As_N (site 3 of 4) in InGaN2 in Pc, no. 7 (1 of 16 replaced) was studied in hybrid DFT (HSE06) (remark: doubtful: the cell isn't fully relaxed), where its substitution energy E_sub equals 1.49 eV.
Sn_Ge (site 2 of 3) in Ge3Zr2TiO9 in P3, no. 143 (1 of 9 replaced) was studied in DFT (LDA) (remark: doubtful: it includes the strain energy of another functional's geometry), where its substitution energy E_sub equals -0.47 eV.